First-principles data

Formula	Symmetry	Method	Remark	net magnetic moment μ [Bohr magnetons per atom]
KZn4As2P	R-3m	r²SCAN+rVV10	-	0.00
W3Si2O12	C2/c	r²SCAN+U	-	0.00
YCoSn	Pnma	DFT (r2SCAN)	-	0.00
B1 H3 Pd6	P31m, trigonal	DFT (r2SCAN)	-	0.00
Cd1 Mn1 S2	P3m1, trigonal	DFT (r2SCAN)	-	0.00
O12 Pb4 Ti1 Zr3	R3m, rhombohedral	hybrid DFT (HSE06)	-	0.00
H1 Hg1 S2 Ta1	P-6m2, hexagonal	r²SCAN+rVV10	-	0.00
Li2Si13C13	R3m	DFT (PBEsol)	-	0.00
Bi2 Cu1 Fe1 O6	R3, rhombohedral	r²SCAN+U	-	0.30
Al1 Fe1 Rh1 Ti1	F-43m, cubic	DFT (r2SCAN)	-	0.00
La1 Ru2 Si2	I4/mmm, tetragonal	DFT (r2SCAN)	-	0.00
post-perovskite CaPtO3	-	DFT (r2SCAN)	-	0.00
Ho3 Nb1 O7	P2_1/c, monoclinic	DFT (PBEsol)	4f moments left out	0.00
Ba3ReN3	P63/m	DFT (r2SCAN)	-	0.00
Ba2 La2 Nb2 O12 Ti1	R-3, rhombohedral	DFT (r2SCAN)	-	0.00
Ca1 Li1 O1	P4/nmm, tetragonal	DFT (r2SCAN)	-	0.00
cubic perovskite NdAlO3	Pm-3m, cubic	DFT (r2SCAN)	4f moments left out	0.00
Ba1 Be2 La4 O10 Sr1	P2_1, monoclinic	DFT (r2SCAN)	-	0.00
O12 Ra4 Sn1 Ti2 Zr1	R3m, rhombohedral	hybrid DFT (HSE06)	-	0.00
Hg2MoO4	Pc	hybrid DFT (HSE06)	-	0.00
As2 Au3 Pt9 Sb14 Y3 Zr9	R3, rhombohedral	DFT (r2SCAN)	-	0.00
Hg1 La2 Sr2 Tl2 Zn1	P-4m2, tetragonal	DFT (r2SCAN)	-	0.00
PdIBr	R-3	DFT (r2SCAN)	-	0.00
Cd1 Li5 Nb1 Rh4 Sc4 Sn5	Cm, monoclinic	r²SCANh	-	0.00
Al1 Mo1 O6 Y2	P2_1/c, monoclinic	r²SCAN+U	-	0.00
MoO(OH)	I4/m	r²SCAN+U	-	0.00
B4 Nb1 Ti2 Zn1	P-6m2, hexagonal	DFT (r2SCAN)	-	0.00
TiSiO4	I41/amd	r²SCAN+U	-	0.00
Cl1 P2 Rb2 Zn2	I4/mmm, tetragonal	DFT (PBEsol)	-	0.00
C2 Re1 Ti1	P6_3/mmc, hexagonal	DFT (r2SCAN)	-	0.00
ordered GeSe0.75S0.25	P-1, triclinic	r²SCAN+rVV10	-	0.00
S2 Si1	Fdd2, orthorhombic	r²SCAN+rVV10	-	0.00